First-principles data

1. α-cristobalite SiO2(101) with 4.9 single silanols per nm², etch step (*O)3Si(NH2) + HCl(g) → (*O)2SiCl(NH2) + *OH (HCl breaking the Si-O back bond), 1.63 nm² cell: transition-state theory on r2SCAN+rVV10 (remark: this method missed its lab check on barriers) decadic logarithm of the barrier-crossing frequency per vacant site in s⁻¹ from the gas at 1 Torr and 25 °C -18.4, decadic logarithm of the barrier-crossing frequency per vacant site in s⁻¹ from the gas at 1 Torr and 250 °C -9.6, decadic logarithm of the barrier-crossing frequency per vacant site in s⁻¹ from the gas at 1 Torr and 600 °C -4.9, base-10 logarithm of the first-order rate constant in s⁻¹ for reaction of the adsorbed reactant at 25 °C -14.9, base-10 logarithm of the first-order rate constant in s⁻¹ for reaction of the adsorbed reactant at 250 °C -3.7, base-10 logarithm of the first-order rate constant in s⁻¹ for reaction of the adsorbed reactant at 600 °C 2.3